- LiTiPtGa [F-43m]: HSE onset of strong absorption (10 per μm) 2.139 eV, reflectance at 589 nm 52.89 %, refractive index at 589 nm 6.319, extinction coefficient at 589 nm 0.286, refractive index at 193 nm 2.173, extinction coefficient at 193 nm 2.833
- In4GaP3As2 [Imm2]: TASK onset of strong absorption (10 per μm) 2.565 eV, reflectance at 589 nm 28.81 %, refractive index at 589 nm 3.301, extinction coefficient at 589 nm 0.221, refractive index at 193 nm 1.825, extinction coefficient at 193 nm 2.316
- YbI2 [Pnnm]: r²SCAN onset of strong absorption (10 per μm) 5.016 eV, reflectance at 589 nm 11.68 %, refractive index at 589 nm 2.038, extinction coefficient at 589 nm 0.000, refractive index at 193 nm 2.582, extinction coefficient at 193 nm 1.479
- Rb2Al2Se3S [Pm]: GGA-PBEsol onset of strong absorption (10 per μm) 3.844 eV, reflectance at 589 nm 13.81 %, refractive index at 589 nm 2.183, extinction coefficient at 589 nm 0.000, refractive index at 193 nm 2.030, extinction coefficient at 193 nm 1.797
- hexagonal WSi2, [0001] axis strained by +2%, remaining dimensions unchanged: HSE onset of strong absorption (10 per μm) 1.472 eV, reflectance at 589 nm 51.69 %, refractive index at 589 nm 5.814, extinction coefficient at 589 nm 1.305, refractive index at 193 nm 2.619, extinction coefficient at 193 nm 3.629; vs measured: unstrained WSi2 (C11b, I4/mmm): refractive index = 3.793 (single crystal, at 400 nm, in the basal plane, reflectivity and ellipsometry)
- Fr2NiF6 [Fm-3m]: HSE onset of strong absorption (10 per μm) 4.635 eV, reflectance at 589 nm 5.217 %, refractive index at 589 nm 1.592, extinction coefficient at 589 nm 0.000, refractive index at 193 nm 2.242, extinction coefficient at 193 nm 1.016
- Ba4GaTaO8 [Cmmm]: HSE onset of strong absorption (10 per μm) 5.664 eV, reflectance at 589 nm 11.40 %, refractive index at 589 nm 2.020, extinction coefficient at 589 nm 0.000, refractive index at 193 nm 2.625, extinction coefficient at 193 nm 0.542
- AlSn2TaO6 [Fm-3m], in the unit cell of ScSn2TaO6: r²SCAN onset of strong absorption (10 per μm) 3.443 eV, reflectance at 589 nm 23.11 %, refractive index at 589 nm 2.852, refractive index at 193 nm 1.424, extinction coefficient at 193 nm 2.083
- Cu2CdSiS4 [I-42m]: HSE onset of strong absorption (10 per μm) 3.732 eV, reflectance at 589 nm 18.58 %, refractive index at 589 nm 2.515, extinction coefficient at 589 nm 0.000, refractive index at 193 nm 2.414, extinction coefficient at 193 nm 1.529
- Al5P2As3 [I-4m2], at 2 GPa: GGA-PBEsol onset of strong absorption (10 per μm) 3.083 eV, reflectance at 589 nm 30.61 %, refractive index at 589 nm 3.477, extinction coefficient at 589 nm 0.002, refractive index at 193 nm 1.161, extinction coefficient at 193 nm 2.600
- BeZnSn2As4 [I-42m]: r²SCAN onset of strong absorption (10 per μm) 1.819 eV, reflectance at 589 nm 41.05 %, refractive index at 589 nm 4.235, extinction coefficient at 589 nm 1.155, refractive index at 193 nm 1.232, extinction coefficient at 193 nm 2.479
- Cs3GaF6 [I4/mmm]: GGA-PBEsol onset of strong absorption (10 per μm) 7.037 eV, reflectance at 589 nm 5.204 %, refractive index at 589 nm 1.591, extinction coefficient at 589 nm 0.000, refractive index at 193 nm 1.852, extinction coefficient at 193 nm 0.086
- Ir8Te5S7 [P1], +2.4% biaxial strain in the (001) plane, other dimensions held: r²SCAN onset of strong absorption (10 per μm) 1.024 eV, reflectance at 589 nm 48.45 %, refractive index at 589 nm 4.127, extinction coefficient at 589 nm 2.395, refractive index at 193 nm 1.754, extinction coefficient at 193 nm 2.093
- PbMg2Cl6 [P-31m], +2.25% shear strain between [1-100] and [11-20]: BEEF-vdW onset of strong absorption (10 per μm) 4.425 eV, reflectance at 589 nm 10.60 %, refractive index at 589 nm 1.965, extinction coefficient at 589 nm 0.000, refractive index at 193 nm 1.200, extinction coefficient at 193 nm 0.519
- CuCd2GaS4 [Pmn2_1]: GW (G₀W₀@r2SCAN) onset of strong absorption (10 per μm) 3.036 eV, reflectance at 589 nm 20.53 %, refractive index at 589 nm 2.627, refractive index at 193 nm 2.462, extinction coefficient at 193 nm 1.709
- Na2ScBiSe2S2 [P2/m], (001)-plane biaxial strain: +1.5%: r²SCAN onset of strong absorption (10 per μm) 2.632 eV, reflectance at 589 nm 27.79 %, refractive index at 589 nm 3.230, extinction coefficient at 589 nm 0.001, refractive index at 193 nm 0.803, extinction coefficient at 193 nm 1.500